Within HISS, TiMoPd6 (Pmm2) is found to have an average DOS within approximately ±0.4 eV of the Fermi level of 0.457 states/eV per atom.
The (11-20) surface of BaCo2F6 (P-31m) (5.3 Å thick film) was studied in DFT-HSE06, where its magnetic moment equals 0.67 μB per atom.
A substitutional Cu impurity at the Ir site (11-fold site) in Ir3Si2 (P-3m1) (1-in-18 replacement) was studied in DFT-r2SCAN, where its cell parameter a equals 3.977 Å, its c lattice constant equals 5.137 Å, its mean distance between the dopant and its 11 nearest neighbours equals 2.674 Å and its volume change per atom equals -0.171 %.
Within DFT-PBEsol, Sr2Pt2Al3 (C2/m) is found to have an average DOS within approximately ±0.2 eV of the Fermi level of 0.410 states/eV per atom, a G_VRH of 40.38 GPa, an isotropic Young's modulus in the Voigt–Reuss–Hill (VRH) scheme of 102.6 GPa, a Poisson's ratio (Hill) of 0.270, a v_L (polycrystal) of 4.261 km/s and a transverse elastic wave velocity in the polycrystal of 2.391 km/s.
Within BEEF-vdW, a neutral Pd vacancy (site 3 of 3) in Sr2Pd4GeAs3 (P-4m2) (30-atom cell, from the pure elements) (remark: doubtful: it includes the strain energy of another functional's geometry) is found to have a defect formation energy of 1.06 eV.
The (001) surface of ZrTaO4 (P21/c) (7.9 Å thick film) was studied in DFT-HSE06, where its average DOS within approximately ±0.2 eV of the Fermi level equals 0.326 states/eV per atom.
Mg2CdTe3 (Cc) was studied in DFT (LDA), where its calculated minimum vertical band gap equals 1.560 eV.
W3Co2Al3 (P-62m) was studied in optB88-vdW, where its average DOS within approximately ±0.4 eV of the Fermi level equals 0.754 states/eV per atom.
Within r2SCAN+SOC, Rh5Ge7 (I4mm) is found to have an average DOS within approximately ±0.4 eV of the Fermi level of 0.395 states/eV per atom.
Within DFT (LDA), a (110) film of TiNb (about 10 Å thick, with Al for the outermost Nb) is found to have a vacuum work function of 3.90 eV.
The (001) surface of K2Pd3Te4 (Fmmm) (6.7 Å thick film) was studied in DFT-r2SCAN, where its γ_surf equals 0.09 J/m².
A neutral Se-site vacancy (site 1 of 9) in Ta2Sn3SSe9 (P1) (30-atom supercell, referenced to the pure elements) was studied in r2SCAN+D3(BJ), where its defect formation energy equals 2.28 eV.
Within DFT-PBEsol, a substitutional Y impurity at the In site in rock-salt InP (1-in-16 replacement) is found to have an average DOS within approximately ±0.4 eV of the Fermi level of 0.480 states/eV per atom.
Within r2SCAN+D3(BJ), the (100) surface of BaMg2O3 (Immm) (7.1 Å film) is found to have an EA of 1.47 eV.
Neutral antisite P on the Pt sublattice in BaPt2P2 (I4/mmm) (25-atom simulation cell) was studied in DFT-PBEsol, where its average DOS within approximately ±0.4 eV of the Fermi level equals 0.399 states/eV per atom.
Within DFT (LDA), the (110) surface of Au3Ag2 (P4/m) (9.0 Å thick film) (remark: doubtful) is found to have a vacuum work function of 4.74 eV.